DFT results

crystal  symmetry  system  functional  remark  result
IrAsSe  Pca21  at 600 K  r2SCAN  -  lattice thermal conductivity κL in the a direction 11 W m⁻¹ K⁻¹; lattice thermal conductivity κl in the b direction 10 W m⁻¹ K⁻¹; c-axis lattice thermal conductivity 12 W m⁻¹ K⁻¹
GaGeSe  R-3m  -  r²SCAN + SOC  The undoped crystal's own electrons and holes change the coefficient by 10 μV/K or more up to 10¹⁸ per cm³ at 900 K, and the second set's often at heavier doping and lower temperature too. Those values hang on the gap, and on giving electrons and holes the same relaxation time. r2SCAN usually makes a gap too narrow. HSE06 gives these bands a gap of 0.98 eV  σaa/τ at zero doping and T = 600 K 0.0052 ×10¹⁸ per Ω m s; σaa/τ at zero doping and T = 900 K 0.081 ×10¹⁸ per Ω m s; c-axis electrical conductivity per relaxation time σ/τ of the undoped material at 600 K 0.0078 ×10¹⁸ per Ω m s; c-axis electrical conductivity per relaxation time σ/τ of the undoped material at 900 K 0.10 ×10¹⁸ per Ω m s